Computed values

Within HSE06, a substitutional Ni impurity at the Si site (Ni_{Si}) in 3C-silicon carbide (3C host, spin-1/2 center in the +1 charge state, symmetry close to C_3v) is found to have a summed spin population Σρ(C) of 0.18 electrons, a summed spin population Σρ(Ni) of 0.75 electrons and a summed spin population Σρ(Si) of 0.06 electrons.